DFT results

* CuMoNi [P3m1]: PET-OMat-S (machine-learned potential) elastic stiffness c11 225.2 GPa, elastic stiffness c12 201.7 GPa, elastic stiffness c13 110.7 GPa, elastic stiffness c33 308.2 GPa, elastic stiffness c44 65.94 GPa
* Hf2As2S [P-3m1]: GGA-PBE elastic stiffness c11 108.3 GPa, elastic stiffness c12 25.35 GPa, elastic stiffness c13 1.37 GPa, elastic stiffness c33 9.47 GPa, elastic stiffness c44 -3.88 GPa
* PtRhTa6 [P4/mmm]: PET-MAD-S 1.6 (machine-learned potential) elastic stiffness c11 165.7 GPa, elastic stiffness c12 268.2 GPa, elastic stiffness c13 153.4 GPa, elastic stiffness c33 237.3 GPa, elastic stiffness c44 45.55 GPa
* IrPdRu2Si2 [P-6m2]: MACE-MPA-0 (machine-learned potential) elastic stiffness c11 350.2 GPa, elastic stiffness c12 401.3 GPa, elastic stiffness c13 210.7 GPa, elastic stiffness c33 417.6 GPa, elastic stiffness c44 75.69 GPa
* ordered Sb0.5As2.5Ga2 [I-4]: GFN1-xTB (tight binding) (remark: doubtful: the cell is unstable against strain in DFT) elastic stiffness c11 35.89 GPa, elastic stiffness c12 74.04 GPa, elastic stiffness c13 50.09 GPa, elastic stiffness c33 76.08 GPa, elastic stiffness c44 -49.70 GPa
* CoV2 [Fm-3m]: PET-OMat-S (machine-learned potential) (remark: doubtful: the cell is unstable against strain in DFT) elastic stiffness c11 201.3 GPa, elastic stiffness c12 148.9 GPa, elastic stiffness c44 -10.27 GPa
* ordered Sn0.25Si0.75 [P3m1], in the GeSi3 lattice: GFN1-xTB (tight binding) elastic stiffness c11 144.0 GPa, elastic stiffness c12 87.94 GPa, elastic stiffness c13 75.68 GPa, elastic stiffness c33 183.5 GPa, elastic stiffness c44 -2.54 GPa
* SnTe [Fm-3m], in the GeTe lattice: GGA-PBEsol elastic stiffness c11 263.7 GPa, elastic stiffness c12 17.16 GPa, elastic stiffness c44 -1.04 GPa, Hill-averaged shear modulus GH 26.03 GPa, polycrystalline Young's modulus (Hill) 71.86 GPa, Poisson's ratio (Voigt–Reuss–Hill average) 0.380
* body-centered cubic Pb: GGA-PBEsol (remark: doubtful: the cell is unstable against strain in DFT) elastic stiffness c11 33.13 GPa, elastic stiffness c12 55.24 GPa, elastic stiffness c44 21.36 GPa
* FePd [Pm-3m]: SevenNet-0 (machine-learned potential) (remark: not the ground state) elastic stiffness c11 126.6 GPa, elastic stiffness c12 165.4 GPa, elastic stiffness c44 60.50 GPa
* Pb6Te7Zn [R-3m]: MACE-MPA-0 (machine-learned potential) elastic stiffness c11 25.68 GPa, elastic stiffness c12 60.44 GPa, elastic stiffness c13 30.93 GPa, elastic stiffness c33 59.39 GPa, elastic stiffness c44 4.69 GPa
* Ca3ZrCAs2 [P-6m2]: MACE-MPA-0 (machine-learned potential) elastic stiffness c11 45.84 GPa, elastic stiffness c12 69.19 GPa, elastic stiffness c13 45.73 GPa, elastic stiffness c33 59.64 GPa, elastic stiffness c44 22.55 GPa
* ReS4Sn [P-6m2]: rVV10 (remark: doubtful: the cell is unstable against strain in DFT) elastic stiffness c11 142.6 GPa, elastic stiffness c12 86.66 GPa, elastic stiffness c13 12.67 GPa, elastic stiffness c33 51.79 GPa, elastic stiffness c44 -24.07 GPa
* CNa2SZn2 [P4mm]: SevenNet-l3i5 (machine-learned potential) elastic stiffness c11 45.85 GPa, elastic stiffness c12 76.18 GPa, elastic stiffness c13 10.21 GPa, elastic stiffness c33 52.36 GPa, elastic stiffness c44 -12.39 GPa
* TiZrC2 [P63mc]: PET-MAD-S 1.6 (machine-learned potential) elastic stiffness c11 211.7 GPa, elastic stiffness c12 217.7 GPa, elastic stiffness c13 89.43 GPa, elastic stiffness c33 232.8 GPa, elastic stiffness c44 93.42 GPa
* CdN2Si [P3m1], in the ZnSiN2 lattice: GGA-PBE elastic stiffness c11 291.3 GPa, elastic stiffness c12 215.1 GPa, elastic stiffness c13 239.6 GPa, elastic stiffness c33 586.7 GPa, elastic stiffness c44 -162.9 GPa
* AgFeP [P-62m]: PET-OMat-S (machine-learned potential) elastic stiffness c11 -1278 GPa, elastic stiffness c12 1528 GPa, elastic stiffness c13 84.17 GPa, elastic stiffness c33 87.67 GPa, elastic stiffness c44 15.18 GPa
* MgPbSe2 [R3m]: PET-MAD-S 1.6 (machine-learned potential) (remark: doubtful: the cell is unstable against strain in DFT) elastic stiffness c11 46.64 GPa, elastic stiffness c12 30.32 GPa, elastic stiffness c13 22.75 GPa, elastic stiffness c33 60.36 GPa, elastic stiffness c44 -44.56 GPa
* BaS3Zr [P63/mmc]: PET-MAD-S 1.6 (machine-learned potential) elastic stiffness c11 76.19 GPa, elastic stiffness c12 30.51 GPa, elastic stiffness c13 12.99 GPa, elastic stiffness c33 119.0 GPa, elastic stiffness c44 -14.37 GPa
* NaSr2AsCl2 [P-6m2]: MACE-MPA-0 (machine-learned potential) (remark: doubtful: the cell is unstable against strain in DFT) elastic stiffness c11 41.87 GPa, elastic stiffness c12 29.17 GPa, elastic stiffness c13 8.45 GPa, elastic stiffness c33 72.25 GPa, elastic stiffness c44 -2.20 GPa
* AuZn2 [Fm-3m], in the AuAl2 lattice: PET-MAD-S 1.6 (machine-learned potential) elastic stiffness c11 86.56 GPa, elastic stiffness c12 86.72 GPa, elastic stiffness c44 -7.68 GPa
* AgSe2Tl [I-4m2]: SevenNet-l3i5 (machine-learned potential) (remark: doubtful: it relaxed to a cell whose proportions differ from the given one's by over 8%) elastic stiffness c11 39.42 GPa, elastic stiffness c12 37.72 GPa, elastic stiffness c13 39.92 GPa, elastic stiffness c33 51.69 GPa, elastic stiffness c44 -0.77 GPa
* CoO2PSr [P4/mmm]: PET-OMat-S (machine-learned potential) elastic stiffness c11 112.3 GPa, elastic stiffness c12 102.5 GPa, elastic stiffness c13 38.95 GPa, elastic stiffness c33 164.0 GPa, elastic stiffness c44 -28.87 GPa
* Pb5S2SeTe2 [R3m]: MACE-MPA-0 (machine-learned potential) elastic stiffness c11 37.57 GPa, elastic stiffness c12 39.33 GPa, elastic stiffness c13 6.35 GPa, elastic stiffness c33 15.62 GPa, elastic stiffness c44 7.66 GPa
* CuGeMg2 [F-43m]: PET-OMat-S (machine-learned potential) elastic stiffness c11 39.60 GPa, elastic stiffness c12 68.82 GPa, elastic stiffness c44 -22.45 GPa
* InPbSi [P63/mmc]: MACE-MPA-0 (machine-learned potential) elastic stiffness c11 49.33 GPa, elastic stiffness c12 53.46 GPa, elastic stiffness c13 32.99 GPa, elastic stiffness c33 67.60 GPa, elastic stiffness c44 6.65 GPa
* B2 IrZr: SevenNet-0 (machine-learned potential) (remark: doubtful: the cell is unstable against strain in DFT) elastic stiffness c11 169.6 GPa, elastic stiffness c12 191.5 GPa, elastic stiffness c44 33.78 GPa
* C5HfSi4 [R3m]: PET-OMat-S (machine-learned potential) elastic stiffness c11 378.6 GPa, elastic stiffness c12 99.27 GPa, elastic stiffness c13 62.48 GPa, elastic stiffness c33 455.7 GPa, elastic stiffness c44 -35.83 GPa
* Li2O [Pn-3m]: GGA-PBE (remark: doubtful: the cell is unstable against strain in DFT) elastic stiffness c11 47.71 GPa, elastic stiffness c12 54.33 GPa, elastic stiffness c44 32.97 GPa
* Bi2ClLaO4 [P4/mmm]: MACE-MPA-0 (machine-learned potential) elastic stiffness c11 148.4 GPa, elastic stiffness c12 74.05 GPa, elastic stiffness c13 28.20 GPa, elastic stiffness c33 67.38 GPa, elastic stiffness c44 -0.73 GPa
* BaO [P4/nmm]: rev-vdW-DF2 (remark: doubtful: the cell is unstable against strain in DFT) elastic stiffness c11 62.76 GPa, elastic stiffness c12 111.2 GPa, elastic stiffness c13 7.35 GPa, elastic stiffness c33 55.08 GPa, elastic stiffness c44 14.50 GPa
* NaCl-type OV: DFT-LDA (remark: doubtful: the cell is unstable against strain in DFT) elastic stiffness c11 578.9 GPa, elastic stiffness c12 164.5 GPa, elastic stiffness c44 -72.85 GPa